Simulation summary

With DFT-r2SCAN, we obtain for a two-dimensional crystal of ordered InTe0.5S0.5 an ionization energy of 5.5 eV.

With SCAN, we obtain for a (010)-oriented surface of ordered Hf0.5Zr0.5O2 in Pc (d_slab = 5.0 Å) an ionization energy of 7.6 eV.

Calculations on a (11-20)-oriented surface of GeSi2 in P3m1 (5.8 Å thick hydrogen-passivated film) with HSEsol yield an ionization energy of 5.2 eV.

Calculations on a (11-20)-oriented surface of ordered Ga0.2Al0.8P0.4Sb0.6 in R3m (d_slab = 6.2 Å) with PBE+D3 yield an ionization energy of 4.8 eV.

Calculations on a sheet of Ga2TeSe in Cm (2 layers) with DFT (LDA) (remark: doubtful) yield an ionization energy of 4.7 eV.

With HSE06@PBE, we obtain for a sheet of BiSbSeTe2 in R3m (2 layers) (remark: doubtful) an ionization energy of 4.9 eV.

Calculations on a (001)-oriented surface of wolframite indium tantalate (d_slab = 5.2 Å) with r²SCAN+rVV10 yield an ionization energy of 7.2 eV.

Calculations on a (11-20)-oriented surface of wurtzite copper(I) chloride in P6_3mc (d_slab = 5.6 Å) with RPBE yield an ionization energy of 5.4 eV.

With DFT-PBEsol, we obtain for a (0001) slab of silicon nitride (ca. 7 Å thick, outermost nitrogen exchanged for phosphorus) an ionization energy of 5.8 eV.

Calculations on a (10-10)-oriented surface of Pb6S5Se in P-3m1 (d_slab = 11.1 Å) with DFT-PBEsol yield an ionization energy of 4.9 eV.

Calculations on a (11-20)-oriented surface of Na2PdC2 in P-3m1 (d_slab = 6.7 Å) with DFT (LDA) yield an ionization energy of 4.3 eV.

Calculations on a (110)-oriented surface of cesium fluorosilicate in Fm-3m (d_slab = 9.4 Å) with DFT-r2SCAN yield an ionization energy of 8.2 eV.